We ran r²SCAN on ilmenite-type LiAsO3 (R-3) and found that its energy of the next band above the CBM at the same k-point, relative to the CBM is 1.96 eV, its smallest energy separation to the next band among states near the valence band maximum is 0.00 eV, its hole effective mass in the lightest direction is 3.35 m_e, its largest principal effective mass of holes is 6.62 m_e, its splitting between the spin-up and spin-down valence band maxima is 0.00 eV and its separation ΔE between the top valence band and the next lower band at the hole band edge is 0.13 eV. We ran r2SCAN+rVV10 on monoclinic strontium scandium ruthenium oxide (Sr2ScRuO6) (#12) and found that its energy of the next band above the CBM at the same k-point, relative to the CBM is 0.72 eV, its smallest energy separation to the next band among states near the valence band maximum is 0.27 eV, its hole effective mass in the lightest direction is 1.76 m_e, its largest principal effective mass of holes is 3.66 m_e, its splitting between the spin-up and spin-down valence band maxima is 0.00 eV and its separation ΔE between the top valence band and the next lower band at the hole band edge is 0.84 eV. When monazite-type AsLaO4 is calculated with r2SCAN+rVV10, the energy of the next band above the CBM at the same k-point, relative to the CBM is 0.53 eV, the smallest energy separation to the next band among states near the valence band maximum is 0.08 eV, the hole effective mass in the lightest direction is 1.79 m_e, the largest principal effective mass of holes is 7.21 m_e, the splitting between the spin-up and spin-down valence band maxima is 0.00 eV and the separation ΔE between the top valence band and the next lower band at the hole band edge is 0.35 eV. When monoclinic ordered CuBSe1.5S0.5 (#5) is calculated with r²SCAN, the energy of the next band above the CBM at the same k-point, relative to the CBM is 0.94 eV, the smallest energy separation to the next band among states near the valence band maximum is 0.27 eV, the hole effective mass in the lightest direction is 0.24 m_e, the largest principal effective mass of holes is 2.66 m_e, the splitting between the spin-up and spin-down valence band maxima is 0.00 eV and the separation ΔE between the top valence band and the next lower band at the hole band edge is 0.34 eV. When monoclinic BLiO3Zn (#9) is calculated with r²SCAN, the energy of the next band above the CBM at the same k-point, relative to the CBM is 3.04 eV, the smallest energy separation to the next band among states near the valence band maximum is 0.23 eV, the hole effective mass in the lightest direction is 1.59 m_e, the largest principal effective mass of holes is 32.05 m_e, the splitting between the spin-up and spin-down valence band maxima is 0.00 eV and the separation ΔE between the top valence band and the next lower band at the hole band edge is 0.38 eV. We ran r²SCAN on monoclinic calcium tin oxide (Ca2Sn3O8) (#12) and found that its energy of the next band above the CBM at the same k-point, relative to the CBM is 3.38 eV, its smallest energy separation to the next band among states near the valence band maximum is 0.00 eV, its hole effective mass in the lightest direction is 3.35 m_e, its largest principal effective mass of holes is 21.85 m_e, its splitting between the spin-up and spin-down valence band maxima is 0.00 eV and its separation ΔE between the top valence band and the next lower band at the hole band edge is 0.23 eV. When γ-AgI is calculated with r2SCAN+rVV10, the energy of the next band above the CBM at the same k-point, relative to the CBM is 4.54 eV, the smallest energy separation to the next band among states near the valence band maximum is 0.00 eV, the hole effective mass in the lightest direction is 0.82 m_e, the largest principal effective mass of holes is 0.82 m_e, the splitting between the spin-up and spin-down valence band maxima is 0.00 eV and the separation ΔE between the top valence band and the next lower band at the hole band edge is 0.00 eV. When rhombohedral magnesium titanium nitride (MgTiN2) (#166) is calculated with r²SCAN, the energy of the next band above the CBM at the same k-point, relative to the CBM is 2.46 eV, the smallest energy separation to the next band among states near the valence band maximum is 0.00 eV, the hole effective mass in the lightest direction is 0.35 m_e, the largest principal effective mass of holes is 2.19 m_e, the splitting between the spin-up and spin-down valence band maxima is 0.00 eV and the separation ΔE between the top valence band and the next lower band at the hole band edge is 0.00 eV. When monoclinic ordered Ge0.5Si0.5S2 (#14) is calculated with r²SCAN, the energy of the next band above the CBM at the same k-point, relative to the CBM is 0.20 eV, the smallest energy separation to the next band among states near the valence band maximum is 0.00 eV, the hole effective mass in the lightest direction is 1.17 m_e, the splitting between the spin-up and spin-down valence band maxima is 0.00 eV and the separation ΔE between the top valence band and the next lower band at the hole band edge is 0.01 eV. We ran r2SCAN+rVV10 on orthorhombic strontium scandium oxide (SrSc2O4) (#63) and found that its energy of the next band above the CBM at the same k-point, relative to the CBM is 0.49 eV, its smallest energy separation to the next band among states near the valence band maximum is 0.00 eV, its hole effective mass in the lightest direction is 1.75 m_e, its largest principal effective mass of holes is 10.13 m_e, its splitting between the spin-up and spin-down valence band maxima is 0.00 eV and its separation ΔE between the top valence band and the next lower band at the hole band edge is 0.07 eV. When KTbS2 (R-3m) is calculated with r²SCAN, the energy of the next band above the CBM at the same k-point, relative to the CBM is 3.08 eV, the smallest energy separation to the next band among states near the valence band maximum is 0.00 eV, the hole effective mass in the lightest direction is 0.62 m_e, the largest principal effective mass of holes is 3.60 m_e, the splitting between the spin-up and spin-down valence band maxima is 0.00 eV and the separation ΔE between the top valence band and the next lower band at the hole band edge is 0.00 eV. When hexagonal cesium terbium sulfide (CsTbS2) (#194) is calculated with r²SCAN, the energy of the next band above the CBM at the same k-point, relative to the CBM is 0.58 eV, the smallest energy separation to the next band among states near the valence band maximum is 0.00 eV, the hole effective mass in the lightest direction is 0.95 m_e, the largest principal effective mass of holes is 6.72 m_e, the splitting between the spin-up and spin-down valence band maxima is 0.00 eV and the separation ΔE between the top valence band and the next lower band at the hole band edge is 0.00 eV. We ran r2SCAN+rVV10 on trigonal Ag2F6Si (#164) and found that its energy of the next band above the CBM at the same k-point, relative to the CBM is 3.85 eV, its smallest energy separation to the next band among states near the valence band maximum is 0.01 eV, its hole effective mass in the lightest direction is 4.15 m_e, its splitting between the spin-up and spin-down valence band maxima is 0.00 eV and its separation ΔE between the top valence band and the next lower band at the hole band edge is 0.09 eV. When orthorhombic zirconium tin oxide (ZrSnO4) (#65) is calculated with r2SCAN+rVV10, the energy of the next band above the CBM at the same k-point, relative to the CBM is 2.13 eV, the smallest energy separation to the next band among states near the valence band maximum is 0.58 eV, the hole effective mass in the lightest direction is 1.71 m_e, the largest principal effective mass of holes is 1.99 m_e, the splitting between the spin-up and spin-down valence band maxima is 0.00 eV and the separation ΔE between the top valence band and the next lower band at the hole band edge is 0.69 eV. When andalusite-type Al2GeO5 is calculated with r²SCAN, the energy of the next band above the CBM at the same k-point, relative to the CBM is 2.22 eV, the smallest energy separation to the next band among states near the valence band maximum is 0.10 eV, the hole effective mass in the lightest direction is 1.98 m_e, the largest principal effective mass of holes is 10.86 m_e, the splitting between the spin-up and spin-down valence band maxima is 0.00 eV and the separation ΔE between the top valence band and the next lower band at the hole band edge is 0.35 eV. When orthorhombic radium scandium oxide (Ra2Sc2O5) (#55) is calculated with r²SCAN, the energy of the next band above the CBM at the same k-point, relative to the CBM is 0.14 eV, the smallest energy separation to the next band among states near the valence band maximum is 0.00 eV, the hole effective mass in the lightest direction is 2.38 m_e, the largest principal effective mass of holes is 17.15 m_e, the splitting between the spin-up and spin-down valence band maxima is 0.00 eV and the separation ΔE between the top valence band and the next lower band at the hole band edge is 0.00 eV.